HSE06 predicts that P<sub>S</sub> (next to 1 Hf and 2 V) in a sheet of VHf<sub>2</sub>S<sub>4</sub>Te<sub>2</sub> (1 in every 12 substituted) (remark: doubtful: this k-mesh is coarse for a metal) has a work function of 6.01 eV.
PBEsol predicts that the (010) surface of Rb2Au2SeTe (space group Amm2) (14.0 Å film) (remark: doubtful: the cells may differ in a second way, such as a distortion that only some of them made, so their differences needn't come from the stated change) has a surface energy of 0.13 J/m².